{"compound": "orthorhombic AlRuZr", "space_group": "Cmcm", "method": "PET-MAD-S 1.6 (machine-learned potential)", "remark": "without LO-TO splitting", "highest zone-center phonon [cm-1]": 395}
{"compound": "NiAu4Sn10", "space_group": "R-3m", "method": "PBEsol", "remark": "without LO-TO splitting", "highest zone-center phonon [cm-1]": 172}
{"compound": "tetragonal IrPt8", "space_group": "I4/mmm", "method": "PET-MAD-S 1.6 (machine-learned potential)", "remark": "without LO-TO splitting", "highest zone-center phonon [cm-1]": 159}
{"compound": "TiVRuSn", "space_group": "F-43m", "method": "PBEsol", "remark": "without LO-TO splitting", "highest zone-center phonon [cm-1]": 256}
{"compound": "ZrCrB", "space_group": "P4/nmm", "method": "SevenNet-0 (machine-learned potential)", "remark": "without LO-TO splitting", "highest zone-center phonon [cm-1]": 470}
{"compound": "orthorhombic CuPd3Zn", "space_group": "Cmcm", "method": "PET-OMat-S (machine-learned potential)", "remark": "without LO-TO splitting", "highest zone-center phonon [cm-1]": 219}
{"compound": "tetragonal TaZn4Zr5", "space_group": "P4/mmm", "method": "PBEsol", "remark": "without LO-TO splitting", "highest zone-center phonon [cm-1]": 198}
{"compound": "hexagonal Pd5Pt", "space_group": "P-6m2", "method": "PET-OMAD-S (machine-learned potential)", "remark": "without LO-TO splitting", "highest zone-center phonon [cm-1]": 221}
{"compound": "tetragonal GeRu3Si2", "space_group": "P4/mmm", "method": "PET-MAD-S 1.6 (machine-learned potential)", "remark": "without LO-TO splitting", "highest zone-center phonon [cm-1]": 419}
{"compound": "tetragonal Mo6W", "space_group": "I4/mmm", "method": "PBEsol", "remark": "without LO-TO splitting", "highest zone-center phonon [cm-1]": 255}
{"compound": "cubic BaCuSi", "space_group": "P213", "method": "PBEsol", "remark": "without LO-TO splitting", "highest zone-center phonon [cm-1]": 313}
{"compound": "tetragonal AsNb4Ni", "space_group": "P4/mcc", "method": "MACE-MPA-0 (machine-learned potential)", "remark": "without LO-TO splitting", "highest zone-center phonon [cm-1]": 231}